Calculations on Hf₀.₅Zr₀.₅O₂ in the tetragonal P42/nmc structure with Bi replacing 18.8% of the cations, charge-balanced by vacancies on 4.69% of the O sites (no applied stress, one SQS realization with cell contents Hf₁₃Zr₁₃Bi₆O₆₁) with r2SCAN+rVV10 (remark: the tetragonal cell is distorted, and is tetragonal only on average) yield a Q_Bader(Bi), mean of 2.00 e, a Q_Bader(Hf), mean of 2.73 e, a Q_Bader(Zr), mean of 2.69 e and a Q_Bader(O), mean of -1.35 e.